DFT results

Within PBEsol on r2SCAN geometries, one impact of a neutral 75 eV Ar atom on Si(100)-(2×1), with one Cl on each dimer atom (incident along the normal, aimed at a point 0.1 Å from the highest atom, which is Cl, on a line that passes 0.10 Å from Cl 1.9 Å above the top and 0.67 Å from Si at the top, slab at 0 K, at the moment of the greatest force on the projectile) (remark: not checked against measurements; one trajectory, not a mean) is found to have a system potential energy measured from that of the unperturbed target and the free projectile of 37.38 eV.